DFT results

formula & space group & system & functional & remark & result \\
\hline
α-quartz O$_{2}$Si & P3$_{2}$21 & Ge–O complex (Ge$_{Si}$–O$_{i}$), charge +2, spin 1, about C1 symmetry, nucleus: O with 2 Si at 1.62 Å, 2.93 Å from the atom with the most spin & r2SCAN on HSE06 geometries & in a test radical the isotropic part was over 25% off the all-electron value & isotropic ¹⁷O hyperfine coupling a -2.19 MHz; axial ¹⁷O hyperfine coupling b (A∥ = a + 2b) -1.10 MHz \\
monoclinic HfO$_{2}$ & - & Hf-site W, charge -1, spin 3/2, about C1 symmetry, nucleus: O with 3 Hf at 2.12 to 2.26 Å and 1 W at 2.22 Å, 2.22 Å from the atom with the most spin & PBEsol on HSE06 geometries & - & isotropic ¹⁷O hyperfine coupling a -2.62 MHz; axial ¹⁷O hyperfine coupling b (A∥ = a + 2b) 1.51 MHz; quadrupole coupling eQVzz/h of ¹⁷O -1.17 MHz; net spin on the atom (in its Voronoi cell) 0.085 electrons \\